HCl-mediated Si–O bond scission in the SiO2 model cluster Si(OSiH3)2F-OSiH3 in water, reactants plus 3 explicit H2O, preformed etchant complex conc. 1 M, associative mechanism / LC-ωPBE-D3(BJ)/SMD//B3LYP-D4 (remark: this method missed its lab check) / G(reactant complex) − G(separated reactants) at 25 °C 23.4 kJ/mol / Gibbs free energy of the intermediate (adduct) relative to the separated reactants at 25 °C 78.3 kJ/mol / Gibbs energy of the Si–O cleavage/H-transfer transition state TS2 at 25 °C relative to the reactants at infinite separation 89.0 kJ/mol / relative Gibbs energy of the post-reaction complex (25 °C, separated reactants as zero) 73.8 kJ/mol
aqueous cleavage of the Sn-O bond of Sn(OH)3-OGa(OH)2(H2O) (a cluster model of an oxide of In, Ga, Zn or Sn, such as IGZO or ITO) by oxalic acid, 3 additional explicit water molecules, 1 M etchant, pathway in which the metal first binds the incoming group / LC-ωPBE-D3(BJ)/SMD//B3LYP-D4 (remark: this method missed its lab check; includes the metal's uptake of water; the metal may hold too few waters; forms with a further bridge, which can be much lower, were left out) / G(reactant complex) − G(separated reactants) at 25 °C -39.1 kJ/mol / activation free energy from the separated reactants to the first transition state (Sn–O bond formation) at 25 °C -34.6 kJ/mol / ΔG of the first intermediate (bond unbroken, new non-aqua ligand on the metal) vs. separated reactants at 25 °C -81.0 kJ/mol / Gibbs free energy of TS2 (Sn–O bond formation) relative to the separated reactants at 25 °C -32.0 kJ/mol / Gibbs free energy change at 25 °C from the separated reactants to the second intermediate, with the bond intact and a new non-water ligand on the metal center -114.2 kJ/mol / Gibbs free energy change from the isolated reactants to transition state 3 (tin–oxygen bond scission) at 25 °C -66.9 kJ/mol